At the r2SCAN meta-GGA level, triclinic Zn2CdAl2Se6 (No. 1) shows a Cd–neighbour distance averaged over the 4 closest atoms of 2.637 Å.
According to r2SCAN meta-GGA, monoclinic ordered Mg0.25Zn0.5Cd0.25S0.75Se0.25 (No. 8) has a Cd–neighbour distance averaged over the 4 closest atoms of 2.566 Å and a Zn–neighbour distance averaged over the 4 closest atoms of 2.370 Å.
At the r2SCAN meta-GGA level, monoclinic ordered Mg0.25Cd0.75S0.5Se0.5 (No. 6) shows a Cd–neighbour distance averaged over the 4 closest atoms of 2.594 Å.
At the HSE06 hybrid DFT level, monoclinic ordered Cd0.75Zn0.25S0.75Se0.25 (No. 6) shows a Cd–neighbour distance averaged over the 4 closest atoms of 2.567 Å.
At the r2SCAN meta-GGA level, monoclinic ZnCdHgSe2Te (No. 8) shows a Cd–neighbour distance averaged over the 4 closest atoms of 2.709 Å and a Zn–neighbour distance averaged over the 4 closest atoms of 2.533 Å.
At the DFT (PBEsol) level, monoclinic PbZn2CdSe2Te2 (No. 8) shows a Cd–neighbour distance averaged over the 4 closest atoms of 2.807 Å and a Zn–neighbour distance averaged over the 4 closest atoms of 2.581 Å.
According to r2SCAN meta-GGA, ZnCdHg3STe4 (Cm) has a Cd–neighbour distance averaged over the 4 closest atoms of 2.764 Å and a Zn–neighbour distance averaged over the 4 closest atoms of 2.658 Å.
According to r2SCAN meta-GGA, monoclinic ordered Mg0.25Cd0.25Zn0.5S (No. 8) has a Cd–neighbour distance averaged over the 4 closest atoms of 2.524 Å and a Mg–neighbour distance averaged over the 4 closest atoms of 2.448 Å.
At the HSE06 hybrid DFT level, CdHgZn3S3Te2 (Cm) shows a Cd–neighbour distance averaged over the 4 closest atoms of 2.679 Å and a Hg–neighbour distance averaged over the 4 closest atoms of 2.675 Å.
According to HSE06 hybrid DFT, CdPb2HgSTe3 (Pm) has a Cd–neighbour distance averaged over the 4 closest atoms of 2.790 Å and a Pb–neighbour distance averaged over the 4 closest atoms of 3.125 Å.
At the HSE06 hybrid DFT level, triclinic Hg2Zn3CdSe6 (No. 1) shows a Cd–neighbour distance averaged over the 4 closest atoms of 2.640 Å.
At the r2SCAN meta-GGA level, orthorhombic RhCdIn (No. 74) shows a Cd–neighbour distance averaged over the 4 closest atoms of 2.734 Å.
According to r2SCAN meta-GGA, Cd3HgZnSTe4 (Cm) has a Cd–neighbour distance averaged over the 4 closest atoms of 2.801 Å and a Hg–neighbour distance averaged over the 4 closest atoms of 2.742 Å.
According to r2SCAN meta-GGA, monoclinic ordered Mg0.25Cd0.5Hg0.25Se0.25Te0.75 (No. 8) has a Cd–neighbour distance averaged over the 4 closest atoms of 2.788 Å and a Hg–neighbour distance averaged over the 4 closest atoms of 2.805 Å.
According to r2SCAN meta-GGA, monoclinic ordered Zn0.75Cd0.25S0.25Se0.5Te0.25 (No. 6) has a Cd–neighbour distance averaged over the 4 closest atoms of 2.626 Å and a Zn–neighbour distance averaged over the 4 closest atoms of 2.499 Å.
According to r2SCAN meta-GGA, orthorhombic ordered Mg0.4Zn0.2Cd0.4S (No. 44) has a Cd–neighbour distance averaged over the 4 closest atoms of 2.540 Å.
At the HSE06 hybrid DFT level, monoclinic Mg2CdHgZn2Te6 (No. 3) shows a Cd–neighbour distance averaged over the 4 closest atoms of 2.859 Å and a Hg–neighbour distance averaged over the 4 closest atoms of 2.865 Å.
At the HSE06 hybrid DFT level, monoclinic ordered Sr2Zn0.5Cd0.5Bi2 (No. 8) shows a Cd–neighbour distance averaged over the 4 closest atoms of 3.006 Å and a Zn–neighbour distance averaged over the 4 closest atoms of 2.920 Å.
According to HSE06 hybrid DFT, monoclinic ordered Mg0.25Cd0.75S0.25Te0.75 (No. 6) has a Cd–neighbour distance averaged over the 4 closest atoms of 2.771 Å.
According to r2SCAN meta-GGA, monoclinic ordered Cd0.8Zn0.2S0.2Te0.8 (No. 8) has a Cd–neighbour distance averaged over the 4 closest atoms of 2.782 Å.